- Ti2FeAlO6 [Pmm2]: vdW-DF-C09 (remark: doubtful) highest spin moment of any atom 3.559 Bohr magnetons
- KCrH3 [Pm-3m]: GGA-PBE highest spin moment of any atom 3.405 Bohr magnetons
- MgNi2O3 [P-3m1]: PBEsol0 highest spin moment of any atom 1.705 Bohr magnetons
- Ca2Mn6As5 [I4/mmm]: GGA-PBE highest spin moment of any atom 2.240 Bohr magnetons
- TiSTe [P-6m2]: HSE highest spin moment of any atom 0.317 Bohr magnetons
- HfNbTi2O8 [Cmm2], at 2.5 GPa: optB88-vdW highest spin moment of any atom 0.277 Bohr magnetons
- CdMnS2 [R3m]: r²SCAN (remark: not the ground state) highest spin moment of any atom 4.437 Bohr magnetons
- La2ScTiO6 [P4/mmm]: GGA-PBE (remark: doubtful) highest spin moment of any atom 0.280 Bohr magnetons